1. oxygen-vacancy–hydrogen complex near the interface of an amorphous Al₂O₃ film on amorphous SiO₂, 0.5 Å deep in a-Al₂O₃, measured from interface 2: HSE06 (remark: one site in one model; the passivant doesn't stay bonded at the defect; this method missed its lab check) isotropic Al-27 hyperfine coupling of the atom with the most spin (charge state +2) 988.7 MHz